DFT results

According to r2SCAN meta-GGA, a ThH2S(021) slab (Pmmn) has a surface energy of 0.89 J/m².

At the r2SCAN meta-GGA level, the (100) surface of CaAlRhO4 (Pnma) shows a surface energy of 1.58 J/m².

According to r2SCAN meta-GGA, an In2GaBAs4(103) slab (I-4) (remark: may be polar) has a surface energy of 0.84 J/m².

According to r2SCAN meta-GGA, a LuCuZn2O4(11-20) slab (R-3m) has a surface energy of 1.12 J/m².

At the r2SCAN meta-GGA level, a Heusler ScPt2Al(110) slab shows a surface energy of 1.24 J/m².

According to r²SCAN+rVV10, the (021) surface of Cs2Sc4O7 (Cmc21) has a surface energy of 0.94 J/m².

According to r2SCAN meta-GGA, the (10-1) surface of Co2SiP (P21/m) (no spin) has a surface energy of 2.24 J/m².

At the r2SCAN meta-GGA level, a TlCrGeSeS3(001) slab (R-3) shows a surface energy of 0.06 J/m².

At the r2SCAN meta-GGA level, a SrTa2N2(01-15) slab (R-3m) shows a surface energy of 1.12 J/m².

According to r²SCAN+rVV10, a HfNb3Se2(001) slab (P4mm) has a surface energy of 0.27 J/m².

At the r2SCAN meta-GGA level, an Er2RhSi3(11-22) slab (P63/mmc) shows a surface energy of 1.53 J/m².

According to r2SCAN meta-GGA, a Zr3Al(112) slab (I4/mmm) has a surface energy of 1.68 J/m².

According to r2SCAN meta-GGA, a C15 HfMo2(110) slab has a surface energy of 2.94 J/m².

At the r2SCAN meta-GGA level, the (111) surface of KLiBaCaH6 (F-43m) shows a surface energy of 0.38 J/m².

According to r2SCAN meta-GGA, a K6O(SO4)2(110) slab (Fm-3m) has a surface energy of 0.32 J/m².

According to r²SCAN+rVV10, a CuAl3PN5(011) slab (C2221) has a surface energy of 2.54 J/m².

At the r2SCAN meta-GGA level, a NdCu3Ni4O12(211) slab (Im-3) shows a surface energy of 1.58 J/m².

At the r2SCAN meta-GGA level, a Pt3Te8(10-10) slab (R-3) shows a surface energy of 0.26 J/m².

At the r2SCAN meta-GGA level, a MgBAsO5(110) slab (P21/c) shows a surface energy of 0.93 J/m².

At the r2SCAN meta-GGA level, a Rh2Ir2Si3As(100) slab (P21/c) shows a surface energy of 0.98 J/m².

According to r2SCAN meta-GGA, a Mg3Pt(110) slab (Pm-3m) has a surface energy of 0.75 J/m².

At the r2SCAN meta-GGA level, a TlAcW2O8(101) slab (I-4) shows a surface energy of 0.56 J/m².

According to r2SCAN meta-GGA, an Ag2BeSnS4(102) slab (I-42m) has a surface energy of 0.48 J/m².

According to r2SCAN meta-GGA, the (0001) surface of Ir3CuGa6 (P3m1) has a surface energy of 1.26 J/m².

According to r²SCAN+rVV10, a Ga2Al2GeSb2Te(31-1) slab (C2) (remark: may be polar) has a surface energy of 0.77 J/m².

At the r2SCAN meta-GGA level, a Ba4CaMgH12(01-11) slab (P-3m1) shows a surface energy of 0.48 J/m².

According to r2SCAN meta-GGA, a HfTa2C2(01-11) slab (P-3m1) has a surface energy of 2.08 J/m².

At the r²SCAN+rVV10 level, a CaCuP(0001) slab (P63/mmc) shows a surface energy of 1.39 J/m².

At the r2SCAN meta-GGA level, a Tb2CdS4(110) slab (Pnma) shows a surface energy of 0.71 J/m².

According to r2SCAN meta-GGA, a MgIn2N2(10-14) slab (R-3m) has a surface energy of 0.90 J/m².

According to DFT (PBEsol), a KBa12Sr3Ir8Ta8O48(111) slab (F-43m) has a surface energy of 1.49 J/m².

According to r2SCAN meta-GGA, a LiTbSe2(0001) slab (R-3m) has a surface energy of 0.31 J/m².